## (010) La2YRhPd2Sn3 surface (space group Amm2), 13.1-Å-thick slab
r2SCAN+SOC results
work function φ: 2.6 eV

## ScZrRh2 (space group Fm-3m), (110) surface, 6.8 Å film
r2SCAN results
work function φ: 4.1 eV

## BaPdIn (space group P-62m), (10-10) surface, 6.7 Å film
HISS results
work function φ: 2.2 eV

## (010) Ti4W surface (space group P21/m), 9.1-Å-thick slab
rev-vdW-DF2 results
work function φ: 4.5 eV

## AuCu2Zn, (110) slab, approximately 9 Å in thickness, {101}-oriented with respect to the parent tetragonal axes
PBEsol results
work function φ: 5.0 eV

## (110) V5Cr4Ni surface (space group P4/mmm), 8.2-Å-thick slab
HSEsol results
work function φ: 5.0 eV

## SrPdAl3, (100) slab, thickness ≈ 13 Å
HSE06 results
work function φ: 3.9 eV

## (10-10) Sc6RuP2 surface (space group P-62m), 18.5-Å-thick slab
r2SCAN+rVV10+SOC results
work function φ: 3.0 eV

## MgAu2Ga (space group P63/mmc), (10-10) surface, 7.6 Å film
r2SCAN results
work function φ: 4.4 eV

## (110) YZr4Ru5 surface (space group P4/mmm), 9.2-Å-thick slab
r2SCAN+rVV10 results
work function φ: 4.2 eV

## Ag3InGa3 (space group P63/mmc), (0001) surface, 11.9 Å film
r2SCAN results
work function φ: 4.4 eV

## RuAl2 (space group I4/mmm), (001) surface, 4.2 Å film
LDA results
work function φ: 3.6 eV

## (10-10) HfPtAl surface (space group P-62m), 12.3-Å-thick slab
LDA results
work function φ: 4.3 eV

## (100) Cu3In surface (space group I4/mmm), 7.6-Å-thick slab
r2SCAN results
work function φ: 4.5 eV

## V2AuS4 (space group Imm2), (110) surface, 6.1 Å film
PBEsol results
work function φ: 5.0 eV

## (110) orthorhombic Mo2C surface, 7.4-Å-thick slab
r2SCAN results
work function φ: 3.8 eV
experiment: Mo2C (phase not stated): work function 4.74 eV